First-principles data

Within a mean-field microkinetic model on rev-vdW-DF2 (worse than guessing on published processes), thermal ALD of Ir on Ir(111) using Ir(CH₂CHCH₂)₃ and H₂O (doses: 10 Pa for 2 s then 100 Pa for 10 s, with 5 s purges) (remark: this model missed its lab check; the precursor already loosens a ligand as it lands; the model has no sink for the precursor's carbon, so any that stays limits growth; self-limited growth) is found to have a net number of Ir atoms deposited per unit area per cycle at 300 °C of 1.5 atoms/nm².

Within a mean-field microkinetic model on RPBE//rev-vdW-DF2 (worse than guessing on published processes), thermal ALD of IrSi on Si-terminated IrSi(011) (axes b < a < c) from Ir(EtCp)(cod), then Si3H8 (doses: 10 Pa for 2 s then 100 Pa for 10 s, with 5 s purges, cod: 1,5-cyclooctadiene) (remark: this model missed its lab check; growth from the precursor alone may be false; the model has no sink for the precursor's carbon, so any that stays limits growth; no growth of IrSi; that may be false, as this functional puts deposition too far uphill; not yet steady) is found to have a net number of Ir atoms deposited per unit area per cycle at 300 °C of 0.00 atoms/nm² and a net number of Si atoms deposited per unit area per cycle at 300 °C of 0.00 atoms/nm².